With r²SCAN + a Boltzmann size-effect model, we obtain for Nb5B6 (space group Cmmm) ((110)-oriented top face, current lying in the (110) plane and normal to [001], single-crystalline, specularity p = 0, a axis shorter than b) (remark: not checked against measurements; its bulk resistivity comes from a calculation that missed its lab check) a resistivity of a 5 nm wide square wire at 295 K of 34.0 μΩ·cm, a resistivity of a 10 nm wide square wire at 295 K of 22.9 μΩ·cm and a resistivity of a 20 nm wide square wire at 295 K of 17.3 μΩ·cm.
Calculations on monoclinic cobalt monogermanide (orientation-averaged, single crystal, diffuse surface scattering (p = 0)) with RPBE + a Boltzmann size-effect model (remark: not checked against measurements; its bulk resistivity comes from a calculation that missed its lab check) yield a resistivity of a 5 nm wide square wire at 295 K of 81.5 μΩ·cm, a resistivity of a 10 nm wide square wire at 295 K of 58.3 μΩ·cm, a resistivity of a 20 nm wide square wire at 295 K of 46.5 μΩ·cm and a resistivity of a 50 nm wide square wire at 295 K of 39.6 μΩ·cm.